Simulation summary

r2SCAN+rVV10//rev-vdW-DF2 predicts that the CH3CH(CH2)CH3 adlayer on the Al-terminated NiAl(100) surface (periodic surface cell of 1.0 square nanometres) (remark: not checked against measurements) has a mean formation energy per adsorbate (1.0 per nm², against CH4(g) and H2(g)) of 1.72 eV, a mean formation energy per adsorbate (2.0 per nm², against CH4(g) and H2(g)) of 1.74 eV, a mean formation energy per adsorbate (3.0 per nm², against CH4(g) and H2(g)) of 1.73 eV, a mean formation energy per adsorbate (4.0 per nm², against CH4(g) and H2(g)) of 1.75 eV and a mean formation energy per adsorbate (5.0 per nm², against CH4(g) and H2(g)) of 2.10 eV.

optB88-vdW//rev-vdW-DF2 gives layer of Cl adatoms on the (100) surface of Rh (periodic surface cell of 1.16 square nanometres) (remark: at best metastable in rev-vdW-DF2; lies above a mixture of thinner and denser layers in rev-vdW-DF2) a mean formation energy per adsorbate (12.0 per nm², against Cl2(g)) of -1.29 eV.

rev-vdW-DF2 predicts that an adlayer of CH3O on Al-terminated D023-ZrAl3(110) (1.47 nm² cell) (remark: not checked against measurements) has a mean formation energy per adsorbate (0.7 per nm², against CH4(g), H2O(g) and H2(g)) of -0.66 eV, a mean formation energy per adsorbate (2.7 per nm², against CH4(g), H2O(g) and H2(g)) of -0.59 eV, a mean formation energy per adsorbate (4.1 per nm², against CH4(g), H2O(g) and H2(g)) of -0.48 eV and a mean formation energy per adsorbate (5.4 per nm², against CH4(g), H2O(g) and H2(g)) of -0.39 eV.

optB88-vdW//rev-vdW-DF2 predicts that the CH2CHCH2 adlayer on the Al-terminated Ni2Al3(10-11) surface (periodic surface cell of 1.21 square nanometres) (remark: not checked against measurements) has a mean formation energy per adsorbate (0.8 per nm², against CH4(g) and H2(g)) of 1.49 eV, a mean formation energy per adsorbate (1.7 per nm², against CH4(g) and H2(g)) of 1.62 eV, a mean formation energy per adsorbate (2.5 per nm², against CH4(g) and H2(g)) of 1.69 eV, a mean formation energy per adsorbate (3.3 per nm², against CH4(g) and H2(g)) of 1.88 eV, a mean formation energy per adsorbate (4.1 per nm², against CH4(g) and H2(g)) of 2.09 eV and a mean formation energy per adsorbate (5.0 per nm², against CH4(g) and H2(g)) of 2.27 eV.

r2SCAN+rVV10//rev-vdW-DF2 predicts that an overlayer of F adatoms on the Al/Cu-terminated θ-phase CuAl2(101) surface (periodic surface cell of 1.41 square nanometres) (remark: not checked against measurements; the surface itself rearranges) has a mean formation energy per adsorbate (6.4 per nm², against F2(g)) of -4.48 eV.

r2SCAN+rVV10//rev-vdW-DF2 predicts that Si/Ti-terminated Ti5Si3(0001) bearing a Cp adlayer (periodic surface cell of 1.44 square nanometres) (remark: not checked against measurements; run without spin, with rev-vdW-DF2's change with spin added) has a mean formation energy per adsorbate (2.1 per nm², against CH4(g) and H2(g)) of 4.59 eV, a mean formation energy per adsorbate (3.5 per nm², against CH4(g) and H2(g)) of 5.53 eV and a mean formation energy per adsorbate (4.2 per nm², against CH4(g) and H2(g)) of 5.78 eV.

RPBE//rev-vdW-DF2 gives layer of Si adatoms on the (100) surface of Ir (periodic surface cell of 1.19 square nanometres) (remark: at best metastable in rev-vdW-DF2) a mean formation energy per adsorbate (13.4 per nm², against SiH4(g) and H2(g)) of -1.02 eV.

r2SCAN+rVV10//rev-vdW-DF2 predicts that adsorbed NH2 on Al/Cu-terminated η2-CuAl(001), axes b < c < a (periodic surface cell of 1.23 square nanometres) (remark: not checked against measurements; the surface itself rearranges; at best metastable in rev-vdW-DF2; may be far too high, as forms that rebuild the surface were set aside) has a mean formation energy per adsorbate (9.7 per nm², against NH3(g) and H2(g)) of -0.78 eV.

RPBE//rev-vdW-DF2 gives Ru adlayer on the mixed Al/Ru-terminated RuAl(110) surface (periodic surface cell of 1.01 square nanometres) (remark: not checked against measurements; lies above a mixture of thinner and denser layers in rev-vdW-DF2; the program warned about an electronic state) a mean formation energy per adsorbate (5.9 per nm², against Ru(s)) of 0.85 eV and a mean formation energy per adsorbate (7.9 per nm², against Ru(s)) of 0.73 eV.

optB88-vdW//rev-vdW-DF2 predicts that an adlayer of HfCp on Si-terminated HfSi(210) (axes b < c < a) (periodic surface cell of 2.14 square nanometres) (remark: not checked against measurements; at best metastable in rev-vdW-DF2; a forced packing, past saturation) has a mean formation energy per adsorbate (5.6 per nm², against Hf(s), CH4(g) and H2(g)) of 5.34 eV.